Crystal & Space group & Case & Method & Result & expt. \\
\hline
BiCs$_3$SbY & Pbcm & - & r2SCAN & density 4.32 g cm⁻³; decomposition energy (negative if stable) 11 meV/atom; cohesive energy 2.62 eV per atom & - \\
B$_2$HfNTa & R3m & - & r2SCAN & density 12.96 g cm⁻³; decomposition energy (negative if stable) 138 meV/atom; cohesive energy 7.42 eV per atom; DOS at E$_F$ 0.17 per eV per atom & - \\
Mg2Cd2Te3Se & C2 & - & r2SCAN+rVV10 & highest principal lattice thermal conductivity (LTC) at 300 K from an r2SCAN phonon BTE calculation 4.14 W/(m·K) & - \\
La$_2$SbTe$_3$ & P$\bar{4}$m2 & (111) surface & r2SCAN+rVV10 & WF 4.16 eV & - \\
Ag$_4$Zn & P2$_1$3 & - & r2SCAN & formation enthalpy -0.01 eV per atom & - \\
In$_4$S$_5$ & C2/m & - & r2SCAN+rVV10 & optical transmission window width above the lowest-energy plasmon 0.77 eV; energy width of the hyperbolic regime 0.00 eV; chroma C* 22; color coordinate L* 43; CIELAB red–green component 3; b* (yellowness/blueness) -22 & - \\
NdTe$_2$Tl & R$\bar{3}$m & temperature: 300 & Boltzmann equation in PET-OMat, on a structure that the potential relaxed and DFT didn't & proportion of lattice thermal conductivity due to interband phonon tunnelling at 300 K (Boltzmann transport, machine-learned interatomic potential) 10.66 %; fraction of the scattering of heat-carrying phonons arising from four-phonon (4ph) processes at 300 K in a Boltzmann transport calculation with a machine learning interatomic potential (MLIP) 23.5 %; Λ$_{50}$ at 300 K (phonon BTE, MLIP) 9.6 nm; κ$_{lat}$ (a axis, 300 K, MLIP-BTE) 0.75 W/(m·K); lattice thermal conductivity along the b axis at 300 K from the Boltzmann transport equation with a machine-learning potential 0.75 W/(m·K); MLIP-based BTE lattice thermal conductivity along c at 300 K 0.60 W/(m·K) & - \\
Li$_5$Sb$_4$Si & C2/m & - & r2SCAN & intermediate-to-maximum principal plasma frequency ratio 0.79; solar absorptance of a flat surface 32 %; visible light transmittance of a film 10 nm thick 39 %; localized surface plasmon resonance quality factor −ε$_1$/ε$_2$ at 532 nm 1.84; reflectance R at λ = 532 nm 61 %; difference in %R between polarizations (λ = 532 nm) 70 points & - \\
BiLa$_2$O$_2$ & Ibam & - & r2SCAN+rVV10 & density 7.34 g cm⁻³; cohesive energy 6.29 eV per atom & - \\
Bi4MgO9 & P2/c & - & r2SCAN with the gap of HSE06, with independent particles & highest principal refractive index n$_{max}$ (λ → ∞) 2.33; E$_0$ (Wemple-DiDomenico model) 5.9 eV & - \\
CN$_2$TiV$_2$ & P6$_3$/mmc & - & r2SCAN & bulk modulus B 316 GPa & - \\
Al$_9$Sb$_7$Te$_3$ & Imm2 & - & r2SCAN+rVV10 & V/N 31.1 Å³ per atom & - \\
InSn4 & P6/mmm & (21-30) surface & PBEsol & WF 4.11 eV & - \\
AgScSe$_2$ & P$\bar{3}$m1 & - & r2SCAN & density 5.91 g cm⁻³; decomposition energy (negative if stable) -1 meV/atom; cohesive energy 4.27 eV per atom & AgScSe2 (orthorhombic, AgErSe2 type, P212121): density = 5.33 g/cm³ (X-ray density) \\
BeKP & P6$_3$/mmc & temperature: 300 & Boltzmann equation in PET-MAD, on a structure that the potential relaxed and DFT didn't & proportion of lattice thermal conductivity due to interband phonon tunnelling at 300 K (Boltzmann transport, machine-learned interatomic potential) 0.00 %; fraction of the scattering of heat-carrying phonons arising from four-phonon (4ph) processes at 300 K in a Boltzmann transport calculation with a machine learning interatomic potential (MLIP) 19.0 %; Λ$_{50}$ at 300 K (phonon BTE, MLIP) 25.3 nm; κ$_{lat}$ (a axis, 300 K, MLIP-BTE) 20.74 W/(m·K); lattice thermal conductivity along the b axis at 300 K from the Boltzmann transport equation with a machine-learning potential 20.74 W/(m·K); MLIP-based BTE lattice thermal conductivity along c at 300 K 5.84 W/(m·K) & - \\
Cs$_4$K$_2$O$_7$Ti$_2$ & P2$_1$/c & - & HSE06 & calculated minimum direct band gap 5.03 eV; calculated E$_g$^SOC 5.03 eV & - \\
O$_6$SSi$_3$ & Cmm2 & - & HSE06 & calculated minimum direct band gap 1.80 eV & - \\
Cs$_3$O$_4$Ta & P6$_3$mc & - & PBE0 & static dielectric constant 6.8 & - \\
BaCa$_2$O$_6$W & R3 & temperature: 300 & Boltzmann equation in PET-MAD, on a structure that the potential relaxed and DFT didn't & proportion of lattice thermal conductivity due to interband phonon tunnelling at 300 K (Boltzmann transport, machine-learned interatomic potential) 12.17 %; fraction of the scattering of heat-carrying phonons arising from four-phonon (4ph) processes at 300 K in a Boltzmann transport calculation with a machine learning interatomic potential (MLIP) 6.2 %; Λ$_{50}$ at 300 K (phonon BTE, MLIP) 27.8 nm; κ$_{lat}$ (a axis, 300 K, MLIP-BTE) 3.10 W/(m·K); lattice thermal conductivity along the b axis at 300 K from the Boltzmann transport equation with a machine-learning potential 3.10 W/(m·K); MLIP-based BTE lattice thermal conductivity along c at 300 K 2.56 W/(m·K) & - \\
As$_4$Ga$_2$GeZn & I$\bar{4}$2m & - & HSE06+D3 & calculated VBM–CBM gap 1.43 eV & - \\
Ag$_2$As$_4$HgSe$_{12}$Tl$_2$Zn$_3$ & P1 & - & r2SCAN & bulk modulus B 21 GPa & - \\
ordered BeSe$_{0.5}$S$_{0.5}$ & P3m1 & - & HSE06 & calculated VBM–CBM gap 4.08 eV & - \\
Ga$_4$O$_{12}$Zr$_3$ & P4/nbm & (221) surface & r2SCAN & specific surface energy 1.11 J/m^2 & - \\
PdTe$_2$ & Pa$\bar{3}$ & - & r2SCAN & density 8.11 g cm⁻³; decomposition energy (negative if stable) 43 meV/atom; cohesive energy 3.17 eV per atom; DOS at E$_F$ 0.42 per eV per atom & PdTe2 (CdI2 type, P-3m1): density = 8.29 g/cm³ (polycrystal) \\